DFT results

* NaLi2F3 in P-3m1: PW91 (remark: doubtful: it includes the strain energy of another functional's geometry) total-energy difference E − E(ordered P2/m) -19.13 meV atom⁻¹